Within r²SCAN, an O atom (bonded to 2 Ga and 1 Zn; 3.68 Å from the defect) at interstitial H (charge -1; as a hydroxyl; nearest metals Ga at 2.5 Å, Zn at 2.6 Å, Ga at 2.7 Å, Zn at 2.7 Å and Zn at 2.9 Å) in a-GaZnO (Ga:Zn = 2:1) (remark: not checked against measurements; a learned potential made the glass; metals trap two of the electrons; includes a lasting rearrangement of the glass; without the cell's charged background, about 0.2 eV higher per unit of positive charge; with the core hole its sign may differ) is found to have an O 1s binding energy shift in the initial-state approximation, relative to the O mean in the pristine film of -0.07 eV and an initial-state O 1s core-level shift (CLS) from the same atom's binding energy in the pristine structure of -0.17 eV.
Within r²SCAN, an O atom (bonded to 4 Zn; 3.48 Å from the defect) at interstitial H (charge -1; as H on metal; nearest metals Zn at 1.6 Å, Zn at 1.8 Å, Ga at 2.5 Å, Zn at 3.1 Å and Zn at 3.3 Å) in amorphous multicomponent oxide with In, Ga and Zn cations in a mole ratio of 1:3:6 (remark: not checked against measurements; a learned potential made the glass; usually not the lowest form at this charge; without the cell's charged background, about 0.2 eV higher per unit of positive charge; with the core hole its sign may differ) is found to have an O 1s binding energy shift in the initial-state approximation, relative to the O mean in the pristine film of 0.26 eV and an initial-state O 1s core-level shift (CLS) from the same atom's binding energy in the pristine structure of 0.07 eV.
An O atom (bonded to 2 In and 1 Ga; to 2 In and 2 Ga without the defect; 2.84 Å from the defect) at interstitial H (charge -1; as H on metal; nearest metals Ga at 1.8 Å, In at 1.9 Å, Ga at 2.2 Å, Ga at 3.2 Å and Ga at 3.3 Å) in amorphous multicomponent oxide with In, Ga and Zn cations in a mole ratio of 1:4:1 was studied in r²SCAN (remark: not checked against measurements; a learned potential made the glass; usually not the lowest form at this charge; includes a lasting rearrangement of the glass; without the cell's charged background, about 0.2 eV higher per unit of positive charge; with the core hole its sign may differ), where its O 1s binding energy shift in the initial-state approximation, relative to the O mean in the pristine film equals -0.40 eV and its initial-state O 1s core-level shift (CLS) from the same atom's binding energy in the pristine structure equals -0.22 eV.
An O atom (bonded to 2 Ga; 3.48 Å from the defect) at interstitial H (charge -1; as a hydroxyl; nearest metals Ga at 2.4 Å, Ga at 2.8 Å, Zn at 2.8 Å, In at 2.9 Å and In at 3.1 Å) in amorphous In-Ga-Zn oxide (In:Ga:Zn = 2:3:1) was studied in r²SCAN (remark: not checked against measurements; a learned potential made the glass; it may ionize in a larger cell; metals trap two of the electrons, and in HSE06 such forms are almost never as stable as charge +1; includes a lasting rearrangement of the glass; without the cell's charged background, about 0.2 eV higher per unit of positive charge; with the core hole its sign may differ), where its O 1s binding energy shift in the initial-state approximation, relative to the O mean in the pristine film equals -0.66 eV and its initial-state O 1s core-level shift (CLS) from the same atom's binding energy in the pristine structure equals 0.15 eV.
An O atom (bonded to 2 In and 1 Zn; to 3 In and 1 Zn without the defect; 3.64 Å from the defect) at interstitial H (charge -1; as H on metal; nearest metals Zn at 1.6 Å, In at 2.0 Å, Zn at 2.4 Å, Zn at 2.7 Å and Zn at 3.1 Å) in a-InZnO (In:Zn = 1:1) was studied in r²SCAN (remark: not checked against measurements; a learned potential made the glass; usually not the lowest form at this charge; includes a lasting rearrangement of the glass; without the cell's charged background, about 0.2 eV higher per unit of positive charge; with the core hole its sign may differ), where its O 1s binding energy shift in the initial-state approximation, relative to the O mean in the pristine film equals 0.34 eV and its initial-state O 1s core-level shift (CLS) from the same atom's binding energy in the pristine structure equals -0.14 eV.
An O atom (bonded to 3 Ga; 3.11 Å from the defect) at interstitial H (charge -1; as a hydroxyl; nearest metals Ga at 2.4 Å, Ga at 2.6 Å, Ga at 2.7 Å, Zn at 3.0 Å and Ga at 3.2 Å) in a-GaZnO (Ga:Zn = 5:1) was studied in r²SCAN (remark: not checked against measurements; a learned potential made the glass; metals trap two of the electrons; without the cell's charged background, about 0.2 eV higher per unit of positive charge; with the core hole its sign may differ), where its O 1s binding energy shift in the initial-state approximation, relative to the O mean in the pristine film equals -0.16 eV and its initial-state O 1s core-level shift (CLS) from the same atom's binding energy in the pristine structure equals -0.12 eV.
An O atom (bonded to 2 In and 2 Zn; 3.78 Å from the defect) at an O vacancy with one H 3.7 Å away (charge -1; as H on metal; the missing O was bonded to 1 In and 2 Zn; the metals nearest to the vacant site are In at 1.7 Å, Zn at 1.8 Å, Zn at 1.9 Å, Zn at 2.5 Å and Zn at 3.2 Å) in amorphous InGaZnO4 of low density (5.24 g/cm³) was studied in r²SCAN (remark: not checked against measurements; a learned potential made the glass; metals trap two of the electrons, and in HSE06 such forms are almost never as stable as charge +1; without the cell's charged background, about 0.2 eV higher per unit of positive charge; with the core hole its sign may differ), where its O 1s binding energy shift in the initial-state approximation, relative to the O mean in the pristine film equals -0.58 eV and its initial-state O 1s core-level shift (CLS) from the same atom's binding energy in the pristine structure equals -0.13 eV.
Within r²SCAN, an O atom (bonded to 4 Zn; 3.16 Å from the defect) at an O vacancy holding two H (charge +2; as one H on metal and a hydroxyl; the missing O was bonded to 4 Zn; nearest metals Zn at 1.8 Å, Zn at 1.9 Å, Zn at 2.1 Å, Zn at 2.4 Å and Zn at 3.4 Å) in a-GaZnO (Ga:Zn = 1:2) (remark: not checked against measurements; a learned potential made the glass; without the cell's charged background, about 0.2 eV higher per unit of positive charge; with the core hole its sign may differ) is found to have an O 1s binding energy shift in the initial-state approximation, relative to the O mean in the pristine film of 0.74 eV and an initial-state O 1s core-level shift (CLS) from the same atom's binding energy in the pristine structure of -0.07 eV.
Within r²SCAN, an O atom (bonded to 2 Ga and 1 Zn; 3.11 Å from the defect) at an O vacancy holding one H (charge +1; as H on metal; the missing O was bonded to 1 Ga and 2 Zn; nearest metals Zn at 2.0 Å, Ga at 2.1 Å, Zn at 2.3 Å, Ga at 2.9 Å and Ga at 3.2 Å) in a-GaZnO (Ga:Zn = 1:1) (remark: not checked against measurements; a learned potential made the glass; without the cell's charged background, about 0.2 eV higher per unit of positive charge; with the core hole its sign may differ) is found to have an O 1s binding energy shift in the initial-state approximation, relative to the O mean in the pristine film of 0.15 eV and an initial-state O 1s core-level shift (CLS) from the same atom's binding energy in the pristine structure of -0.04 eV.
Within r²SCAN, an O atom (bonded to 3 Zn; 3.56 Å from the defect) at interstitial H (charge +1; as a hydroxyl; nearest metals Zn at 2.2 Å, Zn at 2.4 Å, Zn at 2.4 Å, Zn at 2.5 Å and Zn at 3.2 Å) in amorphous multicomponent oxide with In, Ga and Zn cations in a mole ratio of 2:1:3 (remark: not checked against measurements; a learned potential made the glass; includes a lasting rearrangement of the glass; without the cell's charged background, about 0.2 eV higher per unit of positive charge; with the core hole its sign may differ) is found to have an O 1s binding energy shift in the initial-state approximation, relative to the O mean in the pristine film of -0.60 eV and an initial-state O 1s core-level shift (CLS) from the same atom's binding energy in the pristine structure of -0.02 eV.
Within r²SCAN, an O atom (bonded to 2 In and 2 Zn; 3.61 Å from the defect) at an O vacancy holding one H (charge -1; as H on metal; the missing O was bonded to 2 In and 1 Zn; nearest metals In at 1.7 Å, Zn at 1.8 Å, In at 2.6 Å, Zn at 2.8 Å and In at 3.0 Å) in a-InZnO (In:Zn = 1:5) (remark: not checked against measurements; a learned potential made the glass; it may ionize in a larger cell; metals trap two of the electrons, and in HSE06 such forms are almost never as stable as charge +1; without the cell's charged background, about 0.2 eV higher per unit of positive charge; with the core hole its sign may differ) is found to have an O 1s binding energy shift in the initial-state approximation, relative to the O mean in the pristine film of 0.03 eV and an initial-state O 1s core-level shift (CLS) from the same atom's binding energy in the pristine structure of -0.10 eV.
An O atom (bonded to 2 Ga and 1 Zn; 3.33 Å from the defect) at an O vacancy (charge +2; the missing O was bonded to 1 In, 1 Ga and 1 Zn; nearest metals Ga at 2.2 Å, In at 2.5 Å, Zn at 2.6 Å, In at 3.1 Å and Ga at 3.5 Å) in amorphous multicomponent oxide with In, Ga and Zn cations in a mole ratio of 3:2:1 was studied in r²SCAN (remark: not checked against measurements; a learned potential made the glass; without the cell's charged background, about 0.2 eV higher per unit of positive charge; with the core hole its sign may differ), where its O 1s binding energy shift in the initial-state approximation, relative to the O mean in the pristine film equals 0.34 eV and its initial-state O 1s core-level shift (CLS) from the same atom's binding energy in the pristine structure equals 0.21 eV.
An O atom (neighbours Ga at 1.85 Å (which has 5 O), Ga at 1.91 Å (3 O), In at 2.12 Å (6 O); 2.61 Å from the defect) at an O vacancy holding one H (charge -1; as H on metal; the missing O was bonded to 2 Ga; nearest metals Ga at 1.4 Å, Ga at 1.7 Å, Ga at 2.6 Å, In at 2.9 Å and In at 3.5 Å) in a-InGaO (In:Ga = 1:2) was studied in r²SCAN (remark: not checked against measurements; a learned potential made the glass; metals trap two of the electrons, and in HSE06 such forms are almost never as stable as charge +1; without the cell's charged background, about 0.2 eV higher per unit of positive charge; with the core hole its sign may differ), where its O 1s binding energy shift in the initial-state approximation, relative to the O mean in the pristine film equals -0.33 eV and its initial-state O 1s core-level shift (CLS) from the same atom's binding energy in the pristine structure equals -0.34 eV.
An O atom (bonded to 4 In; 3.46 Å from the defect) at interstitial H (charge +1; as a hydroxyl; nearest metals Ga at 2.2 Å, In at 2.6 Å, In at 3.0 Å, Ga at 3.1 Å and In at 3.2 Å) in a-InGaO (In:Ga = 3:1) was studied in r²SCAN (remark: not checked against measurements; a learned potential made the glass; without the cell's charged background, about 0.2 eV higher per unit of positive charge; with the core hole its sign may differ), where its O 1s binding energy shift in the initial-state approximation, relative to the O mean in the pristine film equals 0.00 eV and its initial-state O 1s core-level shift (CLS) from the same atom's binding energy in the pristine structure equals 0.09 eV.
Within r²SCAN, an O atom (bonded to 2 In and 1 Ga; 2.72 Å from the defect) at an O vacancy holding one H (charge +1; as H on metal; the missing O was bonded to 2 In and 2 Ga; nearest metals In at 1.9 Å, Ga at 2.0 Å, In at 2.1 Å, Ga at 2.9 Å and Ga at 3.6 Å) in a-InGaO (In:Ga = 2:1) (remark: not checked against measurements; a learned potential made the glass; includes a lasting rearrangement of the glass; without the cell's charged background, about 0.2 eV higher per unit of positive charge; with the core hole its sign may differ) is found to have an O 1s binding energy shift in the initial-state approximation, relative to the O mean in the pristine film of -0.30 eV and an initial-state O 1s core-level shift (CLS) from the same atom's binding energy in the pristine structure of -0.10 eV.
An O atom (bonded to 2 Ga and 1 Zn; 3.06 Å from the defect) at interstitial H (charge -1; as H on metal; nearest metals Ga at 1.6 Å, Zn at 2.3 Å, Zn at 2.4 Å, Ga at 2.7 Å and Zn at 3.1 Å) in amorphous In-Ga-Zn oxide (In:Ga:Zn = 1:3:2) was studied in r²SCAN (remark: not checked against measurements; a learned potential made the glass; usually not the lowest form at this charge; without the cell's charged background, about 0.2 eV higher per unit of positive charge; with the core hole its sign may differ), where its O 1s binding energy shift in the initial-state approximation, relative to the O mean in the pristine film equals 0.10 eV and its initial-state O 1s core-level shift (CLS) from the same atom's binding energy in the pristine structure equals -0.07 eV.